Simulation summary

Na2VF6 (P-3m1) by PBE+D3(BJ) => volume 12.3 Å³ per atom
BaCuF2Cl2 (No. 166) by DFT-PBEsol => energy of formation -1.70 eV per atom
NbTiO4 (No. 65) by MACE-MPA-0 (machine-learned potential) (remark: without LO-TO splitting) => top optical phonon 578 cm⁻¹
SnSi6Ge7 (No. 160) by PET-MAD-S 1.6 (machine-learned potential) => energy of formation 0.04 eV per atom
Ga2Al3P3As2 (No. 8), -3% equibiaxial strain in (100) by GFN1-xTB (tight binding) => volume 21.2 Å³ per atom
Ge2ZrHfO6 (P4/mmm) by DFT-PBE (remark: doubtful) => hole mass (harmonic mean over directions) 1.657 m_e
Hg2GeSe4 (I-4), +1.5% biaxial strain in the (100) plane by DFT-PBEsol => energy relative to the unstrained cell 1.293 meV/atom, mean in-plane stress, positive in tension 0.553 GPa
La2RuAlO6 (No. 123), P = 6 GPa by DFT-PBEsol => volume 11.1 Å³ per atom